Computed values

Compound	Case	Functional	Remark	Metastable (1+/0) thermodynamic transition level above the valence band edge [eV]
monoclinic HfO2	Sr-C pair (Sr_Hf–C_O)	r²SCAN	the host may rearrange around C_O–Sr_Hf(+1)	2.58